Computed values

With LDA+SOC, we obtain for MoRe₃S₄Te₄ (space group R3m) a calculated band-gap energy of 0.0 eV.

With PBE, we obtain for Ca2Cu (space group Pnma) (+2.4% uniaxial strain along [100]) a calculated band-gap energy of 0.0 eV.

With vdW-DF2, we obtain for In5AlP2As4 (space group Pm) a calculated band-gap energy of 0.0 eV.

Calculations on Sc₄InN₅ (space group I4/m) (ε_biax = +1% in the (001) plane) with PBEsol yield a calculated band-gap energy of 0.9 eV.

Calculations on Mg2SSe (space group R3m) with HSE06 yield a calculated band-gap energy of 3.7 eV.

Calculations on In₄AlSb₅ (space group Imm2) (pressure: 0.5 GPa) with PBE (remark: doubtful: the gap is so narrow that the bands may be crossed or inverted) yield a calculated band-gap energy of 0.1 eV.

Calculations on Ge₆SeTe₅ (space group Cm) with r²SCAN yield a calculated band-gap energy of 0.6 eV.

Calculations on cubic caesium lead bromide (ε_biax = +2% in the (111) plane) with GW (G0W0@PBE) yield a calculated band-gap energy of 2.8 eV.